Relaxed structures from a DFT study of the In vacancy at the P core of the 90° Shockley partial in InP (F-43m)

They can include metastable forms and reference structures, such as a clean host or a free molecule. Learned potentials proposed many of the starting structures, and made any amorphous part.

The defect in the dipole's cell (In287P288, charge -3), relaxed in r2SCAN:
575
Lattice="20.4103 -20.5032 0.021 22.9027 20.5032 -0.0398 0 0 16.707" pbc="T T T"
P 11.418 -10.652 0.012
P 21.138 -7.26 0.002
P 28.31 -7.266 0.004
In 8.947 -6.368 0.012
In 23.55 -6.394 0.002
In 30.711 -6.399 0.032
P 30.79 -3.862 0.032
P 37.66 -3.912 0.017
P 8.846 -3.81 0.011
P 23.691 -3.838 -0.004
In 3.953 -2.981 0.004
In 18.933 -2.981 -0.002
In 26.105 -2.951 0.001
P 19.37 -0.448 -0.008
In 1.094 0.425 0.003
In 8.182 0.406 0.033
In 29.226 0.354 0.021
P 22.088 2.99 -0.008
P 36.877 2.964 0.001
In 17.386 3.905 -0.003
In 24.519 3.852 -0.004
P 17.446 6.448 0.007
P 24.614 6.414 -0.005
P 31.895 6.357 0.02
In 27.047 7.246 0.004
In 19.84 7.285 -0.002
In 34.305 7.258 -0.011
P 12.647 9.795 -0.008
P 19.841 9.835 0.007
P 27.059 9.816 -0.008
In 15.034 10.657 0.041
In 22.238 10.694 -0.008
In 29.481 10.673 0.005
P 29.438 13.243 -0.019
P 22.176 13.252 -0.013
In 17.368 14.05 0.004
In 24.581 14.101 -0.022
In 19.603 17.504 -0.027
P 3.524 -0.442 0.065
P 14.984 13.199 0.108
In 14.55 0.596 0.197
In 31.973 3.754 0.184
In 33.149 -2.867 0.322
P 33.741 -0.425 1.082
In 12.059 0.597 1.46
P 35.918 -0.599 1.704
P 12.751 -3.714 1.926
In 12.67 -6.295 2.027
P 30.384 -0.563 2.035
In 25.424 0.426 2.006
In 40.813 0.444 2.045
P 11.429 3.04 2.012
In 6.755 3.896 2.03
In 13.792 3.945 2.047
In 9.068 7.287 2.029
In 23.205 17.513 2.047
P 22.822 20.059 2.044
P 17.617 -17.504 2.082
In 20.02 -16.652 2.091
P 19.912 -14.095 2.089
P 27.085 -14.061 2.065
In 15.043 -13.239 2.091
In 22.315 -13.244 2.089
P 15.05 -10.659 2.088
P 22.285 -10.687 2.087
P 29.451 -10.679 2.078
In 31.86 -9.877 2.093
In 10.215 -9.766 2.111
In 17.471 -9.81 2.092
In 24.684 -9.823 2.089
P 31.836 -7.351 2.104
P 24.718 -7.274 2.087
P 10.229 -7.173 2.098
P 17.522 -7.244 2.097
In 19.949 -6.396 2.092
In 27.122 -6.423 2.087
P 27.214 -3.884 2.075
P 5.216 -3.818 2.104
P 20.1 -3.838 2.098
In 36.432 -3.094 2.102
In 22.531 -2.963 2.083
In 7.639 -2.915 2.139
In 15.28 -2.925 2.058
In 29.581 -2.945 2.078
P 15.911 -0.438 2.117
P 22.959 -0.427 2.063
In 4.775 0.429 2.129
In 18.288 0.428 2.109
P 33.164 2.684 2.143
P 4.392 2.977 2.068
P 18.517 2.986 2.084
P 25.742 2.981 2.063
In 28.229 3.784 2.069
In 35.449 3.781 2.057
In 20.916 3.852 2.086
P 21.014 6.411 2.087
P 28.268 6.37 2.079
P 35.543 6.381 2.056
P 13.844 6.477 2.083
In 30.714 7.209 2.131
In 16.248 7.274 2.095
In 23.421 7.273 2.084
P 16.241 9.817 2.118
P 23.44 9.836 2.082
P 30.712 9.808 2.09
In 18.632 10.674 2.095
In 25.855 10.688 2.08
P 18.572 13.222 2.096
P 25.809 13.254 2.07
In 20.955 14.095 2.076
In 28.225 14.122 2.073
P 20.819 16.649 2.059
In 34.193 -6.449 2.231
P 7.232 -0.376 2.251
P 34.083 -3.929 2.433
P 12.321 -0.417 3.853
In 29 0.347 3.939
In 36.968 0.434 3.922
P 13.859 -7.178 4.149
In 40.008 -2.954 4.146
In 11.641 -2.882 4.086
P 26.525 -0.447 4.116
P 39.507 -0.422 4.053
In 1.118 0.429 4.148
P 14.929 2.975 4.12
P 36.829 2.994 4.108
P 7.878 3.105 4.14
In 24.539 3.842 4.149
In 39.254 3.828 4.119
In 10.269 3.941 4.111
P 10.26 6.481 4.12
In 34.298 7.225 4.145
P 24.426 16.647 4.139
P 21.225 -17.52 4.176
In 23.622 -16.663 4.181
P 16.278 -14.103 4.173
P 23.507 -14.108 4.177
In 18.691 -13.25 4.176
In 25.902 -13.25 4.171
P 11.421 -10.678 4.191
P 18.678 -10.686 4.174
P 25.856 -10.702 4.175
In 28.254 -9.864 4.171
In 13.83 -9.767 4.168
In 21.09 -9.83 4.175
P 21.141 -7.272 4.175
P 28.251 -7.332 4.179
In 30.659 -6.543 4.195
In 16.309 -6.362 4.182
In 23.549 -6.399 4.171
In 9.027 -6.238 4.19
P 30.6 -4.044 4.157
P 37.669 -3.886 4.188
P 16.431 -3.798 4.19
P 23.689 -3.847 4.168
P 9.061 -3.629 4.197
In 3.926 -2.992 4.181
In 18.902 -2.962 4.18
In 26.102 -2.973 4.153
P 3.528 -0.448 4.172
P 19.369 -0.431 4.237
In 14.719 0.402 4.193
In 21.808 0.433 4.179
P 29.423 2.9 4.162
P 22.105 2.987 4.166
In 31.976 3.602 4.172
In 17.32 3.835 4.164
P 31.906 6.265 4.213
P 17.412 6.394 4.181
P 24.631 6.412 4.163
In 12.657 7.296 4.17
In 19.811 7.253 4.173
In 27.062 7.257 4.158
P 12.64 9.831 4.177
P 19.826 9.809 4.177
P 27.087 9.837 4.161
In 15.043 10.642 4.209
In 22.224 10.678 4.169
In 29.511 10.72 4.167
P 22.166 13.236 4.162
P 29.507 13.309 4.154
In 17.37 14.069 4.185
In 24.569 14.091 4.154
P 15.005 13.175 4.256
In 8.357 0.586 4.381
In 32.838 -2.954 4.513
P 32.127 -0.53 5.155
In 10.844 0.589 5.65
P 30.098 -0.669 6.024
P 36.092 -0.485 6.127
In 40.782 0.429 6.128
In 25.41 0.441 6.215
P 11.435 3.037 6.174
P 25.725 2.992 6.245
In 20.907 3.838 6.248
In 28.193 3.809 6.207
In 13.827 3.86 6.223
P 13.838 6.416 6.24
P 35.553 6.392 6.239
In 9.069 7.28 6.221
In 23.419 7.259 6.248
In 25.851 10.672 6.247
P 25.799 13.236 6.239
In 20.956 14.102 6.244
In 28.213 14.099 6.235
P 20.812 16.659 6.215
In 23.199 17.523 6.222
P 22.828 20.074 6.188
P 17.592 -17.515 6.251
In 20.004 -16.667 6.261
P 19.901 -14.106 6.267
P 27.084 -14.067 6.274
In 22.307 -13.255 6.267
In 15.058 -13.232 6.257
P 15.051 -10.658 6.251
P 22.274 -10.697 6.267
P 29.451 -10.681 6.263
In 31.854 -9.863 6.29
In 10.215 -9.773 6.273
In 17.474 -9.817 6.26
In 24.674 -9.834 6.26
P 17.528 -7.255 6.255
P 24.697 -7.286 6.266
P 31.841 -7.333 6.301
P 10.228 -7.18 6.275
In 27.101 -6.456 6.266
In 19.953 -6.403 6.261
In 12.667 -6.3 6.261
P 27.157 -3.916 6.269
P 5.194 -3.848 6.259
P 20.106 -3.847 6.256
P 12.738 -3.713 6.268
In 29.554 -3.148 6.257
In 22.536 -2.974 6.257
In 36.465 -3.027 6.261
In 7.605 -2.923 6.261
In 15.247 -2.91 6.3
P 6.986 -0.433 6.314
P 22.978 -0.44 6.258
In 4.615 0.422 6.294
In 18.129 0.434 6.309
P 4.382 2.981 6.255
P 18.494 2.981 6.256
In 35.624 3.813 6.254
In 6.755 3.887 6.256
P 21.008 6.401 6.258
P 28.256 6.386 6.251
In 30.699 7.219 6.257
In 16.232 7.257 6.27
P 16.236 9.804 6.295
P 23.436 9.823 6.254
P 30.708 9.814 6.256
In 18.629 10.659 6.264
P 18.578 13.208 6.261
In 34.226 -6.492 6.364
P 15.664 -0.374 6.417
P 33.23 2.9 6.406
P 34.15 -3.964 6.455
In 33.755 0.377 6.832
P 10.572 -0.434 8.028
In 29.123 0.397 8.198
In 37.33 0.4 8.155
In 25.895 -13.201 8.347
In 13.837 -9.806 8.347
In 28.28 -9.815 8.348
P 13.891 -7.231 8.325
In 16.331 -6.397 8.348
P 37.668 -3.922 8.342
P 16.483 -3.841 8.345
In 11.264 -2.904 8.258
P 19.375 -0.45 8.344
P 39.731 -0.451 8.275
P 26.622 -0.436 8.28
In 1.092 0.424 8.347
In 21.789 0.438 8.323
P 36.875 2.938 8.338
P 7.936 2.981 8.321
P 22.09 2.988 8.341
P 29.401 2.951 8.313
P 15.009 3.108 8.335
In 24.522 3.85 8.329
In 39.279 3.845 8.317
In 10.296 3.895 8.274
In 17.387 3.906 8.349
P 10.258 6.44 8.302
P 24.614 6.411 8.342
In 27.045 7.243 8.338
In 34.307 7.233 8.331
In 12.659 7.255 8.327
In 19.84 7.285 8.348
P 12.647 9.792 8.341
P 27.058 9.813 8.341
In 22.237 10.694 8.341
In 29.481 10.666 8.344
P 29.438 13.237 8.331
P 22.173 13.252 8.334
In 17.376 14.039 8.348
In 24.579 14.1 8.328
P 24.442 16.658 8.309
In 19.613 17.497 8.316
P 21.215 -17.522 8.351
In 23.61 -16.661 8.358
P 16.276 -14.093 8.354
P 23.512 -14.101 8.355
In 18.692 -13.243 8.356
P 11.415 -10.675 8.368
P 18.672 -10.678 8.355
P 25.874 -10.654 8.35
In 21.086 -9.825 8.355
P 21.133 -7.264 8.357
P 28.304 -7.266 8.357
In 8.946 -6.37 8.365
In 23.545 -6.398 8.356
In 30.71 -6.427 8.384
P 30.78 -3.874 8.377
P 8.845 -3.812 8.365
P 23.685 -3.84 8.356
In 3.951 -2.981 8.354
In 18.932 -2.983 8.35
In 26.098 -2.961 8.351
P 3.522 -0.442 8.415
In 8.182 0.405 8.386
In 31.887 3.751 8.422
P 31.886 6.344 8.375
P 17.445 6.45 8.358
P 19.839 9.837 8.356
In 15.039 10.641 8.386
P 14.993 13.183 8.44
In 14.551 0.596 8.549
In 33.188 -3.076 8.632
P 33.947 -0.619 9.292
In 12.059 0.596 9.812
P 36.023 -0.632 10.116
P 12.75 -3.718 10.279
P 17.623 -17.507 10.436
In 20.028 -16.652 10.443
P 19.912 -14.095 10.442
P 27.085 -14.062 10.419
In 15.021 -13.277 10.446
In 22.316 -13.242 10.442
P 15.033 -10.69 10.442
P 22.287 -10.684 10.44
P 29.45 -10.681 10.433
In 31.862 -9.894 10.447
In 17.458 -9.828 10.446
In 24.687 -9.818 10.442
P 24.723 -7.265 10.442
In 19.941 -6.404 10.447
In 27.127 -6.415 10.442
In 12.668 -6.299 10.38
P 27.23 -3.862 10.436
In 22.523 -2.967 10.44
In 15.279 -2.926 10.41
P 30.048 -0.498 10.383
P 22.943 -0.427 10.42
In 25.391 0.441 10.356
In 40.832 0.444 10.388
P 4.392 2.976 10.42
P 11.43 3.039 10.365
P 18.518 2.987 10.436
P 25.722 2.99 10.418
In 35.53 3.7 10.426
In 28.193 3.805 10.425
In 6.755 3.895 10.383
In 13.793 3.944 10.4
In 20.918 3.852 10.435
P 35.505 6.31 10.415
P 21.013 6.412 10.438
P 28.252 6.381 10.432
P 13.845 6.476 10.436
In 9.068 7.284 10.383
In 16.25 7.272 10.449
In 23.421 7.272 10.434
P 23.438 9.835 10.433
P 30.707 9.813 10.44
In 18.633 10.67 10.447
In 25.854 10.685 10.43
P 18.574 13.219 10.448
P 25.807 13.252 10.42
In 20.959 14.089 10.428
In 28.223 14.12 10.421
P 20.821 16.643 10.408
In 23.208 17.508 10.399
P 22.833 20.056 10.395
In 10.214 -9.771 10.461
P 31.844 -7.363 10.457
P 17.514 -7.259 10.452
P 10.228 -7.178 10.451
P 5.213 -3.82 10.454
P 20.093 -3.844 10.453
In 36.504 -3.147 10.464
In 29.636 -3.036 10.461
In 7.636 -2.916 10.49
P 15.912 -0.44 10.469
In 4.774 0.428 10.48
In 18.289 0.428 10.459
In 30.69 7.221 10.47
P 16.241 9.815 10.472
In 34.223 -6.525 10.584
P 7.231 -0.376 10.604
P 33.026 2.877 10.589
P 34.152 -3.997 10.769
In 32.362 0.396 11.037
P 12.321 -0.417 12.205
In 11.64 -2.882 12.438
P 39.563 -0.435 12.412
In 28.854 0.412 12.434
In 37.068 0.419 12.361
P 21.229 -17.52 12.529
In 23.626 -16.662 12.533
P 16.274 -14.106 12.529
P 23.509 -14.107 12.53
In 18.691 -13.25 12.529
In 25.903 -13.248 12.525
P 11.419 -10.682 12.542
P 18.677 -10.687 12.528
P 25.857 -10.698 12.528
In 28.255 -9.864 12.526
In 13.829 -9.772 12.522
In 21.09 -9.83 12.529
P 21.141 -7.271 12.528
P 28.251 -7.327 12.534
P 13.857 -7.183 12.501
In 16.307 -6.365 12.535
In 23.549 -6.398 12.528
In 9.025 -6.237 12.541
P 30.642 -4.064 12.537
P 16.427 -3.8 12.543
P 23.69 -3.845 12.524
P 9.06 -3.628 12.548
In 3.927 -2.995 12.534
In 18.896 -2.963 12.534
In 26.104 -2.982 12.526
P 3.532 -0.45 12.525
P 26.451 -0.437 12.494
In 1.123 0.43 12.502
In 14.72 0.402 12.545
In 21.798 0.438 12.539
P 29.371 2.941 12.543
P 14.93 2.975 12.473
P 22.101 2.99 12.522
P 36.848 2.969 12.496
P 7.878 3.104 12.494
In 17.322 3.836 12.517
In 24.531 3.849 12.516
In 39.277 3.831 12.478
In 10.269 3.939 12.464
P 17.412 6.396 12.537
P 24.626 6.416 12.519
P 10.26 6.479 12.473
In 34.309 7.223 12.515
In 12.658 7.291 12.524
In 19.811 7.252 12.527
In 27.055 7.26 12.525
P 12.643 9.826 12.533
P 19.826 9.809 12.533
P 27.083 9.839 12.516
In 22.224 10.676 12.524
In 29.505 10.726 12.519
P 22.166 13.234 12.517
P 29.505 13.313 12.505
In 17.382 14.051 12.548
In 24.569 14.088 12.508
P 24.426 16.645 12.493
In 19.619 17.528 12.49
In 30.666 -6.578 12.553
P 37.689 -3.903 12.573
P 19.362 -0.431 12.591
P 31.881 6.343 12.585
In 15.049 10.629 12.572
P 15.015 13.162 12.633
In 8.356 0.585 12.734
In 31.877 3.751 12.7
In 32.932 -3.11 12.868
P 32.263 -0.627 13.506
In 10.845 0.588 14.003
P 30.191 -0.623 14.348
P 36.1 -0.494 14.493
In 40.804 0.433 14.504
P 11.436 3.037 14.528
P 22.843 20.072 14.546
P 17.602 -17.513 14.609
In 20.013 -16.663 14.615
P 19.906 -14.102 14.618
P 27.085 -14.067 14.627
In 15.059 -13.231 14.62
In 22.312 -13.25 14.619
P 15.051 -10.657 14.605
P 22.281 -10.691 14.619
P 29.453 -10.681 14.616
In 31.857 -9.867 14.646
In 10.215 -9.765 14.627
In 17.475 -9.816 14.615
In 24.68 -9.824 14.614
P 17.528 -7.254 14.608
P 24.711 -7.274 14.619
P 10.227 -7.174 14.625
In 19.953 -6.402 14.615
In 27.117 -6.436 14.627
In 12.667 -6.297 14.613
P 27.197 -3.89 14.624
P 5.194 -3.848 14.613
P 20.103 -3.847 14.608
P 12.737 -3.711 14.62
In 29.604 -3.118 14.627
In 22.532 -2.974 14.614
In 36.469 -3.032 14.641
In 7.605 -2.922 14.615
P 22.962 -0.438 14.619
In 4.615 0.422 14.649
In 25.385 0.451 14.625
P 4.382 2.981 14.609
P 18.493 2.981 14.611
P 25.714 2.999 14.613
In 20.905 3.84 14.607
In 28.181 3.812 14.642
In 35.618 3.814 14.634
In 6.756 3.886 14.609
In 13.827 3.86 14.577
P 13.839 6.415 14.596
P 21.008 6.403 14.614
P 28.249 6.391 14.618
P 35.553 6.394 14.603
In 9.069 7.28 14.575
In 16.233 7.256 14.628
In 23.418 7.261 14.609
P 23.436 9.825 14.609
P 30.702 9.84 14.613
In 18.631 10.657 14.624
In 25.851 10.673 14.605
P 18.581 13.205 14.63
P 25.799 13.237 14.595
In 20.959 14.098 14.604
In 28.214 14.1 14.59
P 20.818 16.655 14.586
In 23.206 17.521 14.581
P 31.844 -7.337 14.662
In 34.225 -6.484 14.736
In 15.245 -2.909 14.654
P 6.986 -0.433 14.668
In 18.125 0.435 14.664
In 30.679 7.256 14.658
P 16.236 9.804 14.661
P 15.661 -0.372 14.77
P 33.218 2.907 14.774
P 34.154 -3.958 14.895
In 33.807 0.402 15.315
P 10.573 -0.433 16.382
In 37.32 0.419 16.535
In 11.265 -2.903 16.612
P 26.665 -0.437 16.628
P 39.723 -0.445 16.631
In 10.296 3.896 16.628
P 21.216 -17.521 16.708
In 23.61 -16.66 16.712
P 16.287 -14.083 16.709
P 23.512 -14.099 16.708
In 18.699 -13.237 16.708
In 25.896 -13.2 16.699
P 18.678 -10.672 16.708
P 25.876 -10.654 16.704
In 13.842 -9.794 16.7
In 21.092 -9.82 16.707
In 28.282 -9.811 16.701
P 13.894 -7.221 16.677
In 16.334 -6.39 16.701
P 16.484 -3.836 16.697
In 21.783 0.439 16.689
P 29.457 2.934 16.68
P 7.936 2.982 16.675
P 15.008 3.109 16.69
In 39.273 3.852 16.669
P 10.258 6.441 16.655
In 12.659 7.258 16.682
P 24.446 16.659 16.668
